compound; symmetry; system; functional; remark; result; lab value
TaW3S3Se5; P1; -; r2SCAN+D3(BJ); -; "unit-cell parameter a 3.290 Å; unit-cell edge length b 5.697 Å; cell length c 13.11 Å"; -
monoclinic Ga4Al4As7Sb; Cm; neutral missing As atom (site 7 of 7), 32-atom supercell, elemental reference states; DFT-LDA; doubtful: it includes the strain energy of another functional's geometry; E_f 3.53 eV; -
orthorhombic KTaO3 (potassium tantalate); Cmmm; neutral missing K atom, supercell of 30 atoms; DFT (r2SCAN); -; "calculated maximum gap around the Fermi energy 2.824 eV; calculated occupied-unoccupied gap 0.000 eV"; undoped KTaO3 (perovskite, Pm-3m): band gap = 3.5 eV
hexagonal V4GaGeC2; P-6m2; (11-20) facet, 5.9 Å slab; PET-MAD-S 1.6 (machine-learned potential); -; E_surf 2.62 J/m²; -
monoclinic AgRh3Ni3Pt2; Cm; -; PET-OMat-S (machine-learned potential); -; formation energy 0.08 eV atom⁻¹; -
CuAl3As2Se2; P-4m2; S substituting for As, 1 in 8; DFT (PBEsol); -; substitutional energy 0.22 eV; -
Rh4Ge3Si; Pm; Pb substituting for Ge (site 3 of 3), 1 in 12; hybrid DFT (HSE06); -; substitutional energy 1.49 eV; -
orthorhombic La2Cu3Ge; Fmmm; neutral Ge-on-Cu antisite defect (site 2 of 2), supercell of 36 atoms; rev-vdW-DF2; -; DOS within ~0.4 eV of EF 0.679 states/eV per atom; -
Cu7Sn; Fm-3m; neutral Cu vacancy (next to 10 Cu and 2 Sn), 32-atom cell; hybrid DFT (HSE06); -; DOS within ~0.4 eV of EF 0.231 states/eV per atom; -
Sr2Pt2Al3; C2/m; -; DFT (r2SCAN); -; formation energy -0.90 eV atom⁻¹; -
monoclinic AlPS4 (aluminum thiophosphate); C2/m; nanosheet, 1L; HLE16; -; ionization potential 7.86 eV; -
cubic MgYPdAg; F-43m; -; r2SCAN+D3(BJ); -; cell volume per atom 19.6 Å3/atom; -
monoclinic Sc6PtSe5; C2/m; neutral missing Se atom (site 3 of 3), 36-atom supercell, elemental reference states; r2SCAN+SOC; doubtful: it includes the strain energy of another functional's geometry; E_f 4.62 eV; -
rhombohedral V3PtS7Te; R3m; -; DFT (r2SCAN); -; formation energy -0.77 eV atom⁻¹; -
tetragonal MgSeO4 (magnesium selenate); I-4; Nb atom occupying a Se lattice site, substituted fraction x = 1/8; BLYP; -; "net spin magnetic moment per cell 1 Bohr magnetons; maximum local spin moment 0.240 Bohr magnetons"; -
monoclinic SnGeBi4Te8; P2/m; -; DFT-LDA; doubtful: it includes the strain energy of another functional's geometry; formation energy -0.18 eV atom⁻¹; -
orthorhombic TiTaVNbO8; Pmm2; -; DFT (PBEsol); -; "density 3.885 g/cm^3; mean nearest-neighbour (NN) spacing 1.873 Å; unit-cell parameter a 3.894 Å; unit-cell edge length b 6.079 Å; cell length c 9.038 Å; mean bond length at the V site for 5-fold coordination 1.915 Å"; -
orthorhombic WRh3; Pmmn; (0 0 1) facet, 14.2 Å slab; vdW-DF-cx; -; E_vac − EF 5.13 eV; -
CaPt2Ga2; -; (100)-oriented slab, around 8 Å in thickness, indices relative to the ordered structure's axes, outermost Ca exchanged for Sr; DFT (r2SCAN); -; calculated Eg 0.00 eV; -
YBiO4; P2/c; (001) surface, 5.4 Å film; hybrid DFT (HSE06); -; ionization potential 8.29 eV; -
RbCdGeAs2; P-1; -; hybrid DFT (HSE06); -; calculated Eg 1.35 eV; -
SnS2; I-42d; -; sX-LDA; -; calculated lowest direct band-gap energy E_dir 2.636 eV; SnS2 (CdI2 type (C6), P-3m1): smallest direct gap = 2.88 eV (direct transition, optical absorption)
orthorhombic LaPdGa2Si; Imm2; (1 0 0) facet, 12.5 Å slab; DFT (r2SCAN); -; E_vac − EF 3.94 eV; -
tetragonal LaZrAs; P4/nmm; neutral missing As atom, supercell of 24 atoms; DFT (r2SCAN); -; DOS within ~0.4 eV of EF 0.939 states/eV per atom; -